DFT results

compound & space group & system & theory & result \\
\hline
Zn$_{7}$HgS$_{7}$Te & Pm & neutral V$_\text{Zn}$ defect (site 6 of 7), supercell of 32 atoms & r2SCAN+D3(BJ) & calculated widest gap near the Fermi level 1.284 eV; calculated gap between filled and empty levels 0.000 eV \\
In$_{2}$NbHf$_{5}$(100) surface & I4/mmm & film thickness 4.3 Å & DFT (PBEsol) & density of states within about 0.2 eV of the Fermi level 1.100 states/eV per atom \\